Simulation summary

## CrTiVO₆ [P4₂nm]
r²SCAN+U results
average electron effective mass: 1.90 m_e

## CuCoGaO₄ [Imma]
r²SCAN+U results
average electron effective mass: 2.00 m_e

## KY₂NbO₆ [C2/m]
DFT-r2SCAN results
average electron effective mass: 5.30 m_e

## SrSnBr4 [C2/m]
r²SCAN+rVV10 results
average electron effective mass: 0.61 m_e

## double perovskite Sr₂InSbO₆
DFT-r2SCAN results
average electron effective mass: 0.38 m_e

## C12H22Si2 [P21/c]
r²SCAN+rVV10 results
average electron effective mass: 9.80 m_e

## Bi6SnTe10 [R-3m]
r²SCAN+rVV10 results
average electron effective mass: 0.25 m_e

## KMnBr3 [Pnma]
r²SCAN+U+rVV10 results
average electron effective mass: 1.70 m_e

## C14H14Sn [P-1]
r²SCAN+rVV10 results
average electron effective mass: 6.60 m_e

## LiTl2InF6 [Fm-3m]
DFT-r2SCAN results
average electron effective mass: 0.59 m_e

## NiPSe₃ [R3̄]
r²SCAN+rVV10 results
average electron effective mass: 1.90 m_e

## Rb₂Ca(CO₃)₂ [R3̄m]
DFT-r2SCAN results
average electron effective mass: 0.87 m_e

## Tl₂CdSiTe₄ [I4̄2m]
r²SCAN+rVV10 results
average electron effective mass: 0.52 m_e

## TlY₃O₆ [R3̄]
DFT-r2SCAN results
average electron effective mass: 0.59 m_e

## Ca₂CrNb₂O₈ [P1̄]
r²SCAN+U results
average electron effective mass: 7.00 m_e

## K₂HfTeO₆ [Fm3̄m]
DFT-r2SCAN results
average electron effective mass: 0.44 m_e